DFT results

Mg2ZnTe3 (space group Cmc21)
functional: HSE06 hybrid DFT
calculated least direct gap: 3.03 eV

zinc aluminum tin nitride (ZnAl₂SnN₄) (space group I-42m, No. 121)
functional: HSE06 hybrid DFT
calculated least direct gap: 2.88 eV
calculated band gap with spin-orbit coupling: 2.87 eV

dysprosium protactinium oxide (DyPaO₄) (space group I4₁/amd, No. 141)
functional: HSE06 hybrid DFT
remark: 4f levels left out
calculated least direct gap: 4.66 eV
calculated band gap with spin-orbit coupling: 4.33 eV

Mg2Sc3TiS8 (space group R-3m)
functional: r2SCAN meta-GGA
calculated least direct gap: 0.57 eV